1. low-density non-crystalline InGaZnO4 (mass density 5.53 g/cm³), Zn atom (bonded to 4 O at 1.92 to 2.19 Å), quenched structure 8, no defects: LAK on r2SCAN geometries (remark: such values missed their lab check; a learned potential made the glass) zinc-67 quadrupolar coupling C_Q 46.2 MHz